First-principles data

According to PET-OMat-S (machine-learned potential), Fe₃MnCo₂Ni₆ in Pm has a frequency of the lowest Γ-point optical mode (negative values denote imaginary frequencies) of 99.44 cm-1.

According to PBEsol, CuAg3V4O12 in Immm has a cell parameter a of 7.338 Å, a lattice parameter b of 7.340 Å, a lattice parameter c of 7.393 Å, a calculated density of 6.529 g/cc, a nearest-neighbor distance averaged over all atoms of 1.963 Å and a shortest Cu–X distance (X in the first shell) of 1.993 Å.

According to optPBE-vdW, Ge₂Te₅ in C2/m (+1.8% shear strain between [100] and [010]) (remark: doubtful: the gap is so narrow that the bands may be crossed or inverted) has a computed band gap of 0.11 eV.

According to SevenNet-l3i5 (machine-learned potential), Ag₂RuBr₆ in R-3 (remark: doubtful: it includes the strain energy of another functional's geometry) has a ΔEf of -0.37 eV atom⁻¹.

According to HSE06+D3, C₆F₄I₂ in P2₁/c has a computed direct gap Eg,dir of 4.032 eV.

According to r2SCAN, Zr₅Bi in Cmmm has a ΔEf of -0.17 eV atom⁻¹.

According to PET-OMat-S (machine-learned potential), TiCu₄ in I4/m has a frequency of the lowest Γ-point optical mode (negative values denote imaginary frequencies) of 152.5 cm-1.

According to RPA@PBEsol, Mn₄GaC₂As in P-6m2 (spins ferromagnetic) (remark: doubtful: it includes the strain energy of another functional's geometry) has a ΔEf of -0.10 eV atom⁻¹.